According to r²SCAN, amorphous In-Ge oxide (In:Ge = 5:1) (remark: a learned potential made the glass; not checked against measurements) has a mean me* of 0.212 mₑ, a high-frequency relative permittivity (ε∞) of 4.26 and a density of 6.45 g/cm³.

At the r²SCAN level, an O atom (bonded to 3 In; 2.83 Å from the defect) at interstitial H (charge +1; as a hydroxyl; nearest metals In at 2.6 Å, In at 2.6 Å, In at 2.6 Å, In at 3.1 Å and In at 3.5 Å) in amorphous form of In2O3 (remark: such values missed their lab check; a learned potential made the glass) shows a ¹⁷O quadrupole coupling C_Q (eQV_zz/h) of 5.18 MHz and a η (EFG) of 0.44.

According to ωB97M-V//r2SCAN+rVV10, the reaction O-[C8H11O2Si]* + Hf(NMe2)4 → O-Hf(NMe2)3* + [C8H11O2Si]NMe2* (Hf(NMe2)4 = tetrakis(dimethylamido)hafnium) at a full inhibitor layer of trimethoxy(phenyl)silane (bound by SiPh(OMe)3 + H* → SiC8H11O2* + CH4O; 2.5 per nm²), less one molecule per cell, on a-HfO2 slab with 6.7 surface OH per nm² (1.19 nm² cell) (remark: not checked against measurements; an unconfirmed saddle; one patch of a glass that a learned potential made; the reference layer relaxed to a lower form) has an energy of the transition state with respect to the separated reactants of 0.06 eV and a reaction barrier from the adsorbed state of 1.17 eV.

At the r²SCAN level, cleavage through a sheet of Ag on Cu sites in the (111) plane of Cu in Fm-3m (4.52 Ag per nm² or 1 per 4 primitive cells of the plane, neutral cell, cut between atomic planes 2.06 Å apart) (remark: not checked against measurements) shows a W_sep(with Ag) − W_sep(pure) per Ag atom for rigid cleavage of -0.43 eV, a theoretical cohesive strength for rigid-block separation of 19.8 GPa and a relative change in cohesive strength (peak traction) vs. the pure crystal of -11.1 %.